{"formula": "Pd_3 supported on non-terminated Ge(100) with a p(2×2) buckled-dimer structure", "case": "lowest-energy motif found, surface reactions not excluded", "xc": "r²SCAN+rVV10", "remark": "this method missed its lab check; an atom lies within the surface; the lowest form lies wholly beneath the top layer; it reacts with the surface, and a lower structure may well be missing; this method wrongly makes the bulk metal magnetic", "E/atom above the bulk metal [eV]": 0.04}